First-principles data

| Formula | Symmetry | System | Method | Remark | Specific surface energy [J/m^2] |
|---|---|---|---|---|---|
| (100)-oriented tetragonal LaOsGe₃ surface | I4mm | 4.4 Å film | PET-OMat-S (machine-learned potential) | - | 1.1 |
| (10-11)-oriented rhombohedral Fe₇Pt₆ surface | R-3m | 12.2 Å film | r2SCAN meta-GGA | doubtful: it includes the strain energy of another functional's geometry | 1.9 |
| WMoGeSi3 | Cmcm | (010) surface, 11.9 Å film | r2SCAN meta-GGA | - | 2.2 |
| (11-20)-oriented rhombohedral YSiO surface | R-3m | 5.6 Å film | rev-vdW-DF2 | doubtful: it includes the strain energy of another functional's geometry | 1.5 |
| (001)-oriented orthorhombic Ta₅WMo₆ surface | Immm | 20.3 Å film | PET-OMat-S (machine-learned potential) | - | 2.6 |
| (100)-oriented tetragonal SrRhSn surface | P4/nmm | 6.7 Å film | MS-PBEl | doubtful: it includes the strain energy of another functional's geometry | 0.7 |
| (100)-oriented tetragonal LaPtGe₃ surface | I4mm | 6.7 Å film | TM | doubtful: it includes the strain energy of another functional's geometry | 1.1 |
| Sc3MnC3 | Cmcm | (001) surface, 9.3 Å film | DFT (PBEsol) | - | 1.5 |
| (11-20)-oriented trigonal Au₂Cu₂Sn₃Bi surface | P3m1 | 4.3 Å film | PET-MAD-S 1.6 (machine-learned potential) | - | 0.7 |
| ScAg8Zn2 | C2/m | (110) surface, 7.9 Å film | HSE06 hybrid DFT | doubtful: it includes the strain energy of another functional's geometry | 1.1 |
| (11-20)-oriented trigonal RhCoCu₂Al₆ surface | P3m1 | 8.1 Å film | HSE06 hybrid DFT | doubtful: it includes the strain energy of another functional's geometry | 1.6 |
| (100)-oriented tetragonal BaRuRhP₂ surface | I-4m2 | 4.0 Å film | r2SCAN meta-GGA | - | 1.4 |
| (010)-oriented orthorhombic Pt₃Ni₂Al surface | Cmmm | 5.8 Å film | r2SCAN meta-GGA | doubtful | 2.1 |
| (100)-oriented B19 TiAu surface | Pmma | 9.2 Å film | PET-OMat-S (machine-learned potential) | - | 1.4 |
| (110)-oriented orthorhombic W₂PtPd₃ surface | Pmm2 | 6.8 Å film | r2SCAN+SOC | doubtful: it includes the strain energy of another functional's geometry | 2.2 |
| (010)-oriented monoclinic Y₂CrMoCSi₂ surface | Cm | 9.3 Å film | HSE06 hybrid DFT | doubtful: it includes the strain energy of another functional's geometry | 2.2 |
| (10-10)-oriented hexagonal Ti₆CoS₂ surface | P-62m | 17.3 Å film | DFT (PBEsol) | - | 1.6 |
| (001)-oriented monoclinic Y₂NiF₈ surface | C2/m | 8.6 Å film | PET-OMat-S (machine-learned potential) | - | 0.6 |
| (100)-oriented tetragonal YAu₂Al₂ surface | I4/mmm | 6.1 Å film | DFT (PBEsol) | - | 1.5 |
| (001)-oriented monoclinic CoCr₂Se₄ surface | C2/m | 10.9 Å film | PET-OMat-S (machine-learned potential) | doubtful: the cells may differ in a second way, such as a distortion that only some of them made, so their differences needn't come from the stated change | 1.0 |
| (100)-oriented monoclinic LaAgCu surface | C2/m | 8.1 Å film | DFT (PBEsol) | - | 1.3 |
| CaAuInGa | Cmc21 | (010) surface, 15.8 Å film | PET-OMat-S (machine-learned potential) | - | 0.6 |
| (101)-oriented scheelite-type calcium tungsten oxide surface | - | 4.7 Å film | r2SCAN meta-GGA | - | 0.6 |
| (100)-oriented tetragonal LaTiSb₂ surface | P4/nmm | 12.7 Å film | r2SCAN meta-GGA | - | 1.1 |